DFT results

Task: estimate the r²SCAN+rVV10 result for H diffusion along the coincidence interface of Rh(111) with two sheets of graphene (13 surface cells on 16 of graphene, rotated 13.9°, with graphene strained by -1.6% and -1.6%) (remark: the same calculation in r2SCAN missed its lab check; an idealized interface).
Answer: migration barrier of the interstitial H (along [-101]) 0.20 eV and migration barrier of the interstitial H (along [1-21]) 0.20 eV

Task: estimate the PBEsol result for H diffusion along the Σ3 (111)[1-10] symmetric tilt grain boundary in fcc Al (remark: the same calculation in r2SCAN missed its lab check).
Answer: migration barrier of the interstitial H (along [1-10]) 0.20 eV and migration barrier of the interstitial H (along [11-2]) 0.20 eV

Task: estimate the r2SCAN result for H diffusion along the coherent interface of Ir(111) with Ru(0001) (near-coincidence match 1:1, rotated through 0°, Ru layer strained in plane by 0.5% and 0.5%) (remark: this method missed its lab check; an idealized interface; the defect probably lies lower away from the interface).
Answer: migration barrier of the interstitial H (along [-101]) 0.38 eV and migration barrier of the interstitial H (along [1-21]) 0.38 eV